CH$_{2}$CHCH on Si-precovered (15.3 nm⁻²) Ni-terminated δ-Ni$_{2}$Si(100), b<a<c, supercell area of 1.05 nm² | r2SCAN+rVV10//rev-vdW-DF2 (remark: the same calculation in rev-vdW-DF2 missed its lab check on clean surfaces; the surface itself rearranges) | ΔE$_{form}$ (ref. CH$_{4}$(g) and H$_{2}$(g)): 2.57 eV | shift in adsorption energy vs. the clean surface (positive if weaker): -0.48 eV
N substituting for Si near the interface between SiO$_{2}$ and Si(001), 1.4 Å into the Si from interface 2, at a site bonded to 4 Si, Fermi level at the VBM of Si, against N2 molecules and Si | r²SCAN (remark: one site in one model; not checked against measurements) | formation energy (q = +1): 0.53 eV | formation energy (q = 0): 0.47 eV | formation energy (q = -1): 1.19 eV
interstitial H near the interface of pseudomorphic In0.5Ga0.5As on InP(001), 3.1 Å into the In0.5Ga0.5As from interface 1, bonded to 1 As at charge +1, bonded to 1 Ga at charge -1, Fermi level at the VBM of In0.5Ga0.5As, against H2 molecules | HISS (remark: one site in one model; not checked against measurements) | formation energy (q = +1): 0.44 eV | formation energy (q = 0): 1.73 eV | formation energy (q = -1): 2.34 eV
O-vacancy defect close to the Al$_{2}$O$_{3}$ (amorphous)/ZnO(11$\bar{2}$0) heterointerface, 3.5 Å from interface 2 on the amorphous Al$_{2}$O$_{3}$ side, site bound to 3 Al, Fermi energy at the ZnO valence band edge, chemical potential from molecular O$_{2}$ | r²SCAN (remark: one site in one model; a nearby site is lower; a lower state of another sort isn't counted; not converged with the cell's size; a lower structure may be missing; not checked against measurements) | formation energy (q = +2): 2.50 eV
Pt(111) with adsorbed OC(O)CHCO | r2SCAN+rVV10//rev-vdW-DF2 (remark: the same calculation in rev-vdW-DF2 missed its lab check) | formation energy E$_{f}$ with respect to gaseous H$_{2}$O, CH$_{4}$ and H$_{2}$: 5.44 eV
SiH$_{2}$Cl* on Ni/Si-terminated NiSi(111) bearing 1.9 pre-adsorbed 1-dimethylamino-2-propoxide (dmap) ligands per nm², 1.54 nm² cell, dmap: 1-dimethylamino-2-propoxide | rev-vdW-DF2 (remark: this method missed its lab check on clean surfaces; the layer has a lower arrangement that the search missed) | formation energy E$_{f}$ with respect to gaseous SiH$_{4}$, HCl and H$_{2}$: -1.71 eV
nitrogen vacancy (V_N) in the vicinity of the Si$_{3}$N$_{4}$/GaN(1$\bar{1}$00) interface, 1.6 Å into the GaN from interface 2, at a site bonded to 4 Ga, Fermi level at the VBM of GaN, against N2 molecules | HISS (remark: one site in one model; not checked against measurements) | formation energy (q = +2): -0.37 eV | formation energy (q = +1): 0.74 eV | formation energy (q = 0): 4.12 eV | formation energy (q = -1): 7.51 eV | formation energy (q = -2): 12.15 eV
F_O in low-density a-InGaZnO$_{4}$ (5.53 g/cm³), O site with d(O–Ga) = 1.90 Å, d(O–Zn) = 2.02, 2.12 Å and d(O–In) = 2.11 Å in the defect-free cell, ε$_{F}$ at CBM, μ = ½E(F$_{2}$) and ½E(O$_{2}$) | HSE06 (remark: a learned potential made the glass; not checked against measurements; one site in one model; it settled at another place or with other bonds) | defect formation energy, q = +1: -1.06 eV
Sb on Si's site near the interface of pseudomorphic Si0.75Ge0.25 on Si(001), 2.0 Å into the Si from interface 1, at a site bonded to 4 Si, Fermi level at the VBM of Si0.75Ge0.25, against rhombohedral Sb and Si | HSE06 (remark: one site in one model; not checked against measurements) | formation energy (q = +1): 0.33 eV
interstitial H near the interface of Si3N4 on Si(111), 3.1 Å into the amorphous Si3N4 from interface 2, bonded to 2 Si at charge +1, bonded to 1 Si at charge -1, Fermi level at the VBM of Si, against H2 molecules | r²SCAN (remark: one site in one model; includes a wider rearrangement of the stack; not converged with the cell's size; not checked against measurements) | formation energy (q = +1): -2.15 eV
AlClI adsorbed on Al-terminated D023-ZrAl3(110) | optB88-vdW//rev-vdW-DF2 (remark: the same calculation in rev-vdW-DF2 missed its lab check) | formation energy referenced to solid Al and gas-phase HCl, HI and H$_{2}$: -3.64 eV
oxygen interstitial defect in a-Ga-Zn-O, Ga/Zn = 1/2, at a site where it rests at charge 0 as a peroxide ion, with O bonded to Zn at 1.97 Å, Zn at 2.04 Å, Zn at 2.20 Å, and O bonded to Zn at 2.01 Å, Ga at 2.20 Å, Zn at 2.50 Å, Fermi level at the conduction band minimum, against ½O2 | HSE06 (remark: a learned potential made the glass; not checked against measurements, and a related check on crystals missed; one site in one model) | defect formation energy, q = -2: -1.78 eV
In on Al's site near the interface of Al2O3 on As-terminated In0.5Ga0.5As(001), 1.3 Å into the amorphous Al2O3 from interface 1, the upper As-terminated (001) face of In0.5Ga0.5As against Al2O3, at a site bonded to 4 O, Fermi level at the VBM of In0.5Ga0.5As, against tetragonal In and fcc Al | r²SCAN (remark: one site in one model; not checked against measurements) | formation energy (q = 0): 2.81 eV
Rh(100) with adsorbed CH$_{3}$CH | rev-vdW-DF2 (remark: this method missed its lab check) | ΔE$_{form}$ (ref. CH$_{4}$(g) and H$_{2}$(g)): 1.03 eV
single N atom on the Ru(0001) surface bearing 3.1 MeC(NMe)2 per nm², 1.59 nm² cell, Me-amd: N,N'-dimethylacetamidinate | rev-vdW-DF2 (remark: this method missed its lab check on clean surfaces) | ΔE$_{form}$ (ref. NH$_{3}$(g) and H$_{2}$(g)): -0.26 eV
hydrogen interstitial near the interface of nitrided SiO$_{2}$ on polar 4H-SiC surfaces, 4.7 Å into the 4H-SiC from interface 2, the C face, (000-1), of 4H-SiC against nitrided SiO2, bonded to 1 C at charge +1, bonded to 4 Si at charge -1, Fermi level at the VBM of 4H-SiC, against H2 molecules | HISS (remark: one site in one model; its depth differs with its charge; not checked against measurements) | formation energy (q = -1): 4.71 eV
single O$_{2}$ molecule in an interstitial position in amorphous 1:5 In-Ga oxide, void-adjacent site where it sits as triplet O$_{2}$ in charge state 0, neither O bonded to a metal, E$_{F}$ at the CBM, relative to O$_{2}$ gas | r²SCAN (remark: a learned potential made the glass; not checked against measurements, and a related check on crystals missed; without dispersion; one site in one model) | defect formation energy, q = 0: 0.18 eV | defect formation energy, q = -1: -0.77 eV | defect formation energy, q = -2: -1.27 eV
Al(iPr-amd)Cl adsorbed on Al/Cu-terminated θ-CuAl2(101), iPr-amd: N,N'-diisopropylacetamidinate | r2SCAN+rVV10//rev-vdW-DF2 (remark: the same calculation in rev-vdW-DF2 missed its lab check) | energy of formation from Al(s), CH$_{4}$(g), NH$_{3}$(g), HCl(g) and H$_{2}$(g): 3.73 eV
interstitial F near the interface of amorphous Al2O3 on amorphous InGaZn4O7, 7.0 Å into the amorphous InGaZn4O7 from interface 1, bonded to 1 In + 1 Zn at charge +1, bonded to 1 In + 1 Zn at charge -1, Fermi level at the VBM of amorphous InGaZn4O7, against F2 molecules | r²SCAN (remark: one site in one model; not checked against measurements) | formation energy (q = -1): -2.06 eV
missing Ge atom close to the GeO$_{2}$/Ge(001) heterointerface, in Ge, d = 3.5 Å from interface 1, site CN = 4 (Ge), E$_{F}$ − E$_{V}$(Ge) = 0, referenced to Ge | HSE06 (remark: one site in one model; not converged with the cell's size; not checked against measurements) | formation energy (q = +1): 3.65 eV | formation energy (q = -2): 3.45 eV
interstitial O near the interfaces of the HfO$_{2}$/SiO$_{2}$ stack on Si(001), 2.0 Å into the amorphous SiO2 from interface 2, the first interface of SiO2 with HfO2, bonded to 2 Hf + 1 Si at charge -2, Fermi level at the VBM of Si, against O2 molecules | HISS (remark: one site in one model; the defect moves or rebonds away from this site; not checked against measurements) | formation energy (q = -2): -1.60 eV
IrO(EtCp) adsorbed on Ir(100) | RPBE//rev-vdW-DF2 (remark: the same calculation in rev-vdW-DF2 missed its lab check; an adsorbate's ring lies on the surface, and has nearly left its metal) | formation energy referenced to solid Ir and gas-phase CH$_{4}$, H$_{2}$O and H$_{2}$: 8.20 eV
Mo(CH3C(CH2)(CH3)N)((CH3)3CN) adsorbed on Si-terminated Mo5Si3(110) | RPBE//rev-vdW-DF2 (remark: the same calculation in rev-vdW-DF2 missed its lab check) | formation energy referenced to solid Mo and gas-phase CH$_{4}$, NH$_{3}$ and H$_{2}$: 7.88 eV
near-interface Si_C defect in Al$_{2}$O$_{3}$/4H-SiC(0001), 0.5 Å into the 4H-SiC from interface 2, the C face, (000-1), of 4H-SiC against Al2O3, at a site bonded to 1 O + 3 Si, Fermi level at the VBM of 4H-SiC, against Si and graphite | r²SCAN (remark: one site in one model; not checked against measurements) | formation energy (q = +2): 0.69 eV | formation energy (q = 0): 0.92 eV